DFT results

r²SCAN+rVV10 gives a neutral O vacancy (next to 1 Fe and 1 Ti) in Sr3TiFe2O9 (P-3m1) (45-atom cell) a mean density of states in a window of roughly ±0.4 eV centred on EF of 0.130 states/eV per atom, a spin polarization around the Fermi energy of -10.21 %, a M_tot per cell of 25.92 μ_B and a maximum spin magnetic moment on a single atom of 3.718 μ_B.
r²SCAN gives Mn4PSb2As (Pm) (remark: doubtful: it relaxed to a cell whose proportions differ from the given one's by over 8%) a mean density of states in a window of roughly ±0.4 eV centred on EF of 0.420 states/eV per atom, a spin polarization around the Fermi energy of 9.13 %, a maximum spin magnetic moment on a single atom of 3.977 μ_B and an energy relative to the composition-weighted average of Mn4PAs3 and Mn4PSb3 in their Pm forms of 56.59 meV atom⁻¹.
GGA-PBEsol gives Cu substituting for Ni (site 2 of 3) in Ni5Al (Cmmm) (1 in 30) a mean density of states in a window of roughly ±0.4 eV centred on EF of 1.210 states/eV per atom, a spin polarization around the Fermi energy of -21.34 %, a M_tot per cell of 6.08 μ_B and a maximum spin magnetic moment on a single atom of 0.262 μ_B.
r²SCAN+rVV10 gives Hf3Zr2CN4 (C2/m, #12) a mean density of states in a window of roughly ±0.4 eV centred on EF of 0.273 states/eV per atom.
r²SCAN gives a Ga-for-Sn substitution (GaSn) (4-fold site) in Pt2AgSn4 (R-3m, #166) (1/16 substitution) a mean density of states in a window of roughly ±0.4 eV centred on EF of 0.340 states/eV per atom.
rVV10 predicts that SnTe2 (P-3m1, #164) (remark: doubtful) has a mean density of states in a window of roughly ±0.4 eV centred on EF of 0.636 states/eV per atom.
GGA-PBEsol gives a neutral Al vacancy (VAl) in Sc2Co3Al (R-3m, #166) (cell size N_atoms = 24) a mean density of states in a window of roughly ±0.4 eV centred on EF of 1.131 states/eV per atom, a spin polarization around the Fermi energy of -33.30 %, a M_tot per cell of 5.007 μ_B and a maximum spin magnetic moment on a single atom of 0.707 μ_B.
HSE predicts that a neutral Al-on-Sc antisite (AlSc) in ScTiAl6 (P4/mmm, #123) (cell size N_atoms = 32) has a mean density of states in a window of roughly ±0.4 eV centred on EF of 0.341 states/eV per atom.
GGA-PBEsol predicts that a Ni-for-Fe substitution (NiFe) in FePt5 (P-62m, #189) (1/6 substitution) has a mean density of states in a window of roughly ±0.4 eV centred on EF of 1.185 states/eV per atom, a spin polarization around the Fermi energy of -9.54 %, a M_tot per cell of 26.74 μ_B and a maximum spin magnetic moment on a single atom of 3.276 μ_B.
HSEsol+SOC predicts that IrCuAl2 (Cmme, #67) has a mean density of states in a window of roughly ±0.4 eV centred on EF of 0.066 states/eV per atom.
HSE gives BaSr2Mg (P4mm) a mean density of states in a window of roughly ±0.4 eV centred on EF of 0.995 states/eV per atom.
HSE gives a La-for-Y substitution (LaY) in Y2MnIr4Si3 (P-4m2, #115) (1/8 substitution) (remark: not the ground state; doubtful: the cell isn't fully relaxed) a mean density of states in a window of roughly ±0.4 eV centred on EF of 0.378 states/eV per atom, a spin polarization around the Fermi energy of -2.09 %, a M_tot per cell of 15.76 μ_B and a maximum spin magnetic moment on a single atom of 4.078 μ_B.
WC predicts that an Au-for-Ir substitution (AuIr) in Fe3Ir (R-3m, #166) (1/8 substitution) has a mean density of states in a window of roughly ±0.4 eV centred on EF of 0.910 states/eV per atom, a spin polarization around the Fermi energy of -6.60 %, a M_tot per cell of 65.75 μ_B and a maximum spin magnetic moment on a single atom of 2.546 μ_B.
In experiments on MnAl (τ, P4/mmm), the ordered moment is 1.94 μB (for Mn). GGA-PBEsol predicts that MnAl (P4/mmm, #123) has a mean density of states in a window of roughly ±0.4 eV centred on EF of 0.595 states/eV per atom, a spin polarization around the Fermi energy of -40.16 % and a maximum spin magnetic moment on a single atom of 2.286 μ_B.
r²SCAN+SOC predicts that Ca substituting for Mg (site 3 of 3) in Mg9In4 (I4/m) (1 in 27) has a mean density of states in a window of roughly ±0.4 eV centred on EF of 0.372 states/eV per atom.
LDA predicts that neutral N at an interstitial site (N_{i}) in CrAl7 (Fm-3m, #225) (cell size N_atoms = 32) has a mean density of states in a window of roughly ±0.4 eV centred on EF of 0.493 states/eV per atom, a spin polarization around the Fermi energy of -3.13 % and a maximum spin magnetic moment on a single atom of 2.526 μ_B.
r²SCAN predicts that a Co-for-Pt substitution (CoPt) (site 3 of 4) in Pt9AlSn2 (P4/mmm, #123) (1/36 substitution) has a mean density of states in a window of roughly ±0.4 eV centred on EF of 0.381 states/eV per atom, a spin polarization around the Fermi energy of -8.88 %, a M_tot per cell of 2.832 μ_B and a maximum spin magnetic moment on a single atom of 2.015 μ_B.
r²SCAN+SOC gives a Sb-for-Sn substitution (SbSn) in Au7AgIn2Sn2 (C2/m, #12) (1/4 substitution) (remark: doubtful) a mean density of states in a window of roughly ±0.4 eV centred on EF of 0.333 states/eV per atom.
r²SCAN-L predicts that a W-for-Nb substitution (WNb) in 2H-NbS2 (P6_3/mmc, #194) (1/8 substitution) (remark: doubtful: the cells may differ in a second way, such as a distortion that only some of them made, so their differences needn't come from the stated change) has a mean density of states in a window of roughly ±0.4 eV centred on EF of 0.614 states/eV per atom.
optPBE-vdW gives a P-for-C substitution (PC) in Hf4C2AsTe (P-6m2, #187) (1/8 substitution) a mean density of states in a window of roughly ±0.4 eV centred on EF of 0.295 states/eV per atom.
GGA-PBEsol predicts that Ta5Pd2 (I4/mmm, #139) has a mean density of states in a window of roughly ±0.4 eV centred on EF of 0.842 states/eV per atom.
r²SCAN+SOC predicts that a Si-for-Ga substitution (SiGa) in LaAuGa2 (R-3m, #166) (1/16 substitution) has a mean density of states in a window of roughly ±0.4 eV centred on EF of 0.419 states/eV per atom.
LDA predicts that a neutral Si vacancy (VSi) (site 1 of 8) in GeSi4C2 (Cm, #8) (cell size N_atoms = 42) has a mean density of states in a window of roughly ±0.4 eV centred on EF of 0.167 states/eV per atom.
GGA-PBEsol gives a Se-for-S substitution (SeS) in Y6ZnTe3S2 (C2/m, #12) (1/6 substitution) a mean density of states in a window of roughly ±0.4 eV centred on EF of 0.449 states/eV per atom.